{"formula": "alpha-GaN", "case": "complex formed by F replacing N and Fe replacing Ga, charge +1, Cs symmetry", "xc": "PBEsol at r²SCAN's lattice", "⟨d(F–Ga)⟩ over 3 Ga neighbors of the defect F [Å]": 2.091}